According to r²SCAN, hexagonal Mg-Ni-In compound Mg2Ni3In3 (P6_3/mcm) has a hyperbolic spectral bandwidth Δ(ħω) of 0.00 eV and a mean interband ε″ (800–2500 nm) of 44.

According to r²SCAN, AmSi2O2N2 (P1) has a volume of 13.0 Å3/atom.

At the r²SCAN level, cubic Hf-Co-Ni-In compound HfCoNiIn (F-43m) shows a magnetic moment per atom of 0.49 Bohr magnetons per atom.

According to r²SCAN, Sr2Al7 (P-3m1) has a DOS at the Fermi level of 0.42 per eV per atom.

At the r²SCAN level, cubic Pd-Zr-Sn compound Pd2ZrSn (Fm-3m) shows an interband contribution to ε2 at 3 eV of 13 and an interband contribution to ε2 at 5 eV of 16.

According to r2SCAN+rVV10, monoclinic C4H7O2N (P2_1) has a bulk elastic modulus of 15 GPa.

At the r2SCAN+rVV10 shifted to the HSE06 gap level, C9H9FN2O (P-1) shows a static refractive index n(0) of 1.81, an electronic part of the relative permittivity (εel) of 3.29, an index of refraction n for 589 nm light of 1.89, a long-wavelength birefringence of 0.614, an optical anisotropy Δn (589 nm) of 0.740 and an Abbe number of 14.

At the HSE level, orthorhombic SiPBr (Pmn2_1) shows a calculated Eg^dir of 2.86 eV and a bandgap calculated with spin–orbit coupling (SOC) of 2.81 eV.